We ran r2SCAN+rVV10 on AuMnK2As in P4/nmm, #129 and found that its net spin moment is 0.00 μB/atom.
When MoNbCsO6 in Imma, #74 is calculated with hybrid DFT (HSE06), the enthalpy of formation is -2.31 eV atom⁻¹.
When MoNiP2 in P63/mmc is calculated with DFT-PBEsol, the ρ is 6.85 g/cm^3 and the Fermi-level density of states is 0.27 per eV per atom.
We ran hybrid DFT (HSE06) on post-perovskite calcium titanate and found that its calculated min. direct gap is 3.82 eV, its ρ is 4.14 g/cm^3 and its formation energy with respect to competing phases is 79 meV per atom. In experiments on CaTiO3 (Pnma), the density is 3.98 g/cm³ (298 K). In experiments on CaTiO3 (orthorhombic perovskite, Pnma), the smallest direct gap is 3.5 eV (Gamma-Gamma, approximate).
When In2Cs3Br9 in P63/mmc, #194 is calculated with r2SCAN+rVV10, the ρ is 4.60 g/cm^3, the formation energy with respect to competing phases is -32 meV per atom and the cohesive energy is 3.03 eV atom⁻¹.
When Li2BeO2 in P-3m1 is calculated with DFT (r2SCAN), the cell volume per atom is 7.0 A^3/atom.
When ScS2CN in P21/m, #11 is calculated with r2SCAN+rVV10, the frequency of the lowest-lying optical mode is -12 cm^-1 and the highest Γ-point phonon frequency including LO–TO splitting is 2001 cm^-1.
When La2AsH3 in P-3m1, #164 is calculated with DFT (r2SCAN), the formation energy with respect to competing phases is -22 meV per atom.
We ran DFT (r2SCAN) on ZnBaSi in P63/mmc, #194 and found that its lowest intraband plasma frequency over all polarization directions is 1.24 eV, its maximum directional plasma frequency ω_p,max is 2.36 eV, its rms Fermi velocity is 4.60 10⁵ m/s, its ρ × λ is 55.5 10⁻¹⁶ Ω m², its ρλ along the best axis is 43.1 10⁻¹⁶ Ω m² and its product of bulk resistivity and mean free path along the least favourable axis is 130.7 10⁻¹⁶ Ω m².
When ilmenite-type sodium niobate is calculated with DFT (r2SCAN), the highest zone-centre vibrational wavenumber excluding the longitudinal-optical (LO) shift is 795 cm^-1, the phonon frequency ω of the strongest Raman-active mode with 700 < ω < 1400 cm⁻¹ is 729 cm^-1, the absolute Raman efficiency of the dominant line in the 700–1400 cm⁻¹ window is 396.4 10⁻⁹ per cm and steradian, the total Raman scattering efficiency in the 700–1400 cm⁻¹ range (excluding LO modes) is 396.4 10⁻⁹ per cm and steradian and the Raman area ratio A_peak/A_total (strongest peak within 700–1400 cm⁻¹ over full spectrum) is 43 %.
When NiYB4 in Cmmm, #65 is calculated with a sum over the Fermi surface (r2SCAN on LDA's structure, without spin-orbit coupling), the average plasma frequency ω_p is 3.68 eV, the lowest intraband plasma frequency over all polarization directions is 3.14 eV, the maximum directional plasma frequency ω_p,max is 4.36 eV, the rms Fermi velocity is 3.87 10⁵ m/s, the ρ × λ is 15.8 10⁻¹⁶ Ω m² and the ρλ along the best axis is 11.4 10⁻¹⁶ Ω m².
When MoHfSi in P4/nmm, #129 is calculated with DFT (r2SCAN), the cell volume per atom is 16.7 A^3/atom.